DFT results

alpha-quartz GeO2 [P3121], Ti on Ge's site, charge +1, spin 1/2, about C1 symmetry, nucleus: Ge with 4 O at 1.73 to 1.76 Å, 4.22 Å from the atom with the most spin by DD-PBE0 on HSE06 geometries (remark: a lower, rearranged state exists; the isotropic part lacks core polarization) => isotropic ⁷³Ge hyperfine constant 1.26 MHz, anisotropic ⁷³Ge hyperfine coupling constant b (A∥ = a + 2b) -0.03 MHz
diamond-cubic Ge [Fd-3m], Co on Ge's site, at the measured lattice, charge -2, spin 3/2, about Td symmetry, nucleus: Ge with 1 Co at 2.35 Å and 3 Ge at 2.45 Å, 2.35 Å from the atom with the most spin, mean of 4 alike by HSE06 hybrid DFT (remark: the isotropic part lacks core polarization) => isotropic ⁷³Ge hyperfine constant -8.84 MHz, anisotropic ⁷³Ge hyperfine coupling constant b (A∥ = a + 2b) 0.13 MHz